{"formula": "NaAl(CN2)2", "sg": "C2/m", "case": "(010) surface", "xc": "DFT (r2SCAN)", "γ_surf [J m-2]": 0.3}
{"formula": "ReCuAl2", "sg": "P4/mmm", "case": "(211) surface", "xc": "DFT (r2SCAN)", "γ_surf [J m-2]": 1.9}
{"formula": "Lu5Zr3Co16", "sg": "P3m1", "case": "(10-11) surface plane", "xc": "DFT (r2SCAN)", "γ_surf [J m-2]": 2.0}
{"formula": "CuAlSi2As4", "sg": "I-4", "case": "(100) surface", "xc": "DFT (r2SCAN)", "γ_surf [J m-2]": 0.9}
{"formula": "CuPt-ordered Ga0.5Al0.5As", "case": "(01-18) surface plane", "xc": "DFT (r2SCAN)", "γ_surf [J m-2]": 0.8}
{"formula": "half-Heusler HfCoBi", "sg": "F-43m", "case": "(110) surface, no spin", "xc": "r2SCAN+rVV10", "γ_surf [J m-2]": 1.9}
{"formula": "Ga2AlAs3", "sg": "P3m1", "case": "(11-22) surface plane", "xc": "DFT (r2SCAN)", "γ_surf [J m-2]": 0.9}
{"formula": "carbon dioxide phase I", "case": "(110) surface plane", "xc": "r2SCAN+rVV10", "γ_surf [J m-2]": 0.1}
{"formula": "LiIn2S4", "sg": "Fd-3m", "case": "(310) surface plane", "xc": "r2SCAN+rVV10", "γ_surf [J m-2]": 0.3}
{"formula": "CdZnO2", "sg": "Pmc21", "case": "(010) surface", "xc": "DFT (r2SCAN)", "γ_surf [J m-2]": 0.9}
{"formula": "Zr6Al2N", "sg": "Fm-3m", "case": "(100) surface", "xc": "DFT (r2SCAN)", "γ_surf [J m-2]": 1.6}
{"formula": "CdSb2", "sg": "Pna2_1", "case": "(110) surface plane", "xc": "r2SCAN+rVV10", "γ_surf [J m-2]": 0.4}
{"formula": "Ca2MgTe3", "sg": "P2/m", "case": "(201) surface plane", "xc": "r2SCAN+rVV10", "γ_surf [J m-2]": 0.4}
{"formula": "cubic SrVO3", "case": "(110) surface plane", "xc": "DFT (r2SCAN)", "γ_surf [J m-2]": 1.3}
{"formula": "LaPd4Au", "sg": "F-43m", "case": "(311) surface plane", "xc": "DFT (r2SCAN)", "γ_surf [J m-2]": 1.4}
{"formula": "CuIn5Te8", "sg": "I-4m2", "case": "(103) surface plane", "xc": "r2SCAN+rVV10", "remark": "perhaps lowered by a distortion", "γ_surf [J m-2]": 0.5}
{"formula": "Sc4SnSb3", "sg": "Pm-3m", "case": "(100) surface plane", "xc": "DFT (r2SCAN)", "γ_surf [J m-2]": 0.7}
{"formula": "PtBeGe", "sg": "F-43m", "case": "(331) surface plane", "xc": "DFT (r2SCAN)", "γ_surf [J m-2]": 1.0}
{"formula": "chalcopyrite magnesium silicon nitride", "case": "(102) surface plane", "xc": "r2SCAN+rVV10", "γ_surf [J m-2]": 2.6}
{"formula": "MgNbB4", "sg": "Pmmm", "case": "(021) surface", "xc": "DFT (r2SCAN)", "γ_surf [J m-2]": 2.5}
{"formula": "RuOs2Al2Ge3", "sg": "P-4n2", "case": "(102) surface plane", "xc": "DFT (r2SCAN)", "remark": "perhaps lowered by a distortion", "γ_surf [J m-2]": 2.1}
{"formula": "NaBaBr3", "sg": "Pnma", "case": "(201) surface plane", "xc": "DFT (r2SCAN)", "γ_surf [J m-2]": 0.2}
{"formula": "YMnCo4", "sg": "I-4m2", "case": "(111) surface plane", "xc": "DFT (r2SCAN)", "γ_surf [J m-2]": 2.0}
{"formula": "Sr4Bi3", "sg": "I-43d", "case": "(100) surface plane", "xc": "r2SCAN+rVV10", "remark": "perhaps lowered by a distortion", "γ_surf [J m-2]": 0.6}
{"formula": "Sn3W2O9", "sg": "P2_13", "case": "(110) surface plane", "xc": "DFT (r2SCAN)", "γ_surf [J m-2]": 0.3}
{"formula": "BaNiO3", "sg": "Pn-3", "case": "(100) surface, no spin", "xc": "DFT (r2SCAN)", "remark": "may be polar", "γ_surf [J m-2]": 0.7}
{"formula": "Bi2PtAuO7", "sg": "Imma", "case": "(101) surface", "xc": "DFT (r2SCAN)", "γ_surf [J m-2]": 0.7}
{"formula": "ordered Co2Sn3Te1.5S1.5", "sg": "R-3", "case": "(10-11) surface plane, ISPIN = 1", "xc": "DFT (r2SCAN)", "γ_surf [J m-2]": 0.7}
{"formula": "ordered CdSe1.5S0.5", "sg": "Pm", "case": "(111) surface plane", "xc": "r2SCAN+rVV10", "γ_surf [J m-2]": 0.5}
{"formula": "Lu3HfPt4Sn4", "sg": "P-43m", "case": "(110) surface plane", "xc": "DFT (r2SCAN)", "γ_surf [J m-2]": 1.4}
{"formula": "Ca3BeO", "sg": "Pm-3m", "case": "(210) surface plane", "xc": "DFT (r2SCAN)", "γ_surf [J m-2]": 0.8}
{"formula": "ScIr3B", "sg": "Pm-3m", "case": "(100) surface", "xc": "r2SCAN+rVV10", "γ_surf [J m-2]": 2.5}